h-boron nitride (P63/mmc), Mg–Mg complex (Mg_B–Mg_B), at the measured lattice, charge -1, spin 1/2, about C1 symmetry, nucleus: Mg with 4 N at 1.89 to 2.37 Å, part of the defect, 2.0 Å from the atom with the most spin
functional: PBEsol on HSE06 geometries
remark: this charge is never the stable one
²⁵Mg NQCC: -15.3 MHz
N↑ − N↓ in the atom's Voronoi cell: 0.000 electrons